First-principles data

- HfO4Sn [Cmmm]: RPA@r2SCAN formation energy -2.83 eV per atom